First-principles data

PET-OMAD-S (machine-learned potential) run on tetragonal InMg5 (P4/mmm) finished: minimum optical phonon frequency ω_min at the Γ point (imaginary modes negative) = 59.41 cm^-1
PBEsol run on orthorhombic HgF2 (Pnma), +3% uniaxial deformation along [100] finished: minimum optical phonon frequency ω_min at the Γ point (imaginary modes negative) = 33.70 cm^-1